Computed values

With DFT (r2SCAN), we obtain for BaMg4Zn4 (P42/nmc) a Drude plasma energy ħΩ_p of 3.82 eV, an rms band velocity at the Fermi level of 5.12 ×10⁵ m/s, a product of resistivity and mean free path of 19.1 ×10⁻¹⁶ Ω m², a minimum plasma frequency of 3.34 eV, a maximum plasma frequency of 4.04 eV and a ρλ along the most favorable axis of 17.3 ×10⁻¹⁶ Ω m².